With r²SCAN+rVV10, we obtain for monoclinic NiVSe4 [Cm] a net magnetic moment of 0.21 μB per atom.